Calculated properties

| formula | space group | system | theory | remark | result |
|---|---|---|---|---|---|
| triclinic C4H8N10O8 | P-1, No. 2 | -1.6% isotropic strain within the (010) plane | HSE06+D3(BJ) | - | calculated direct gap Eg,dir 3.757 eV |
| tetragonal Fe4GeHf5 | P4/mmm, No. 123 | - | MACE-MPA-0 (machine-learned potential) | doubtful: the cell is unstable against strain in DFT | Voigt–Reuss–Hill shear modulus 28.06 GPa; E_Hill 78.16 GPa; C11 220.2 GPa; C12 67.11 GPa; C13 100.5 GPa; C33 134.5 GPa |
| tetragonal AuBaGe3 | I4mm, No. 107 | - | DFT (PBEsol) | - | mean atomic volume 22.1 A^3/atom |
| tetragonal Fe3MnNi12 | P4/mmm, No. 123 | - | DFT (r2SCAN) | - | bulk modulus B 207 GPa |
| orthorhombic Al2Co4InMn | Pmmm, No. 47 | - | DFT (PBEsol) | - | mean atomic volume 12.1 A^3/atom |
| orthorhombic AlV3 | Cmcm, No. 63 | - | MS-PBEl | - | mean atomic volume 13.8 A^3/atom |
| CsAuSe2 | P4/mbm | - | hybrid DFT (HSE06) | - | mean atomic volume 33.5 A^3/atom |
| triclinic CdNZnZr4 | P-1, No. 2 | - | DFT (PBEsol) | - | DOS within ~0.4 eV of EF 0.775 states/eV per atom |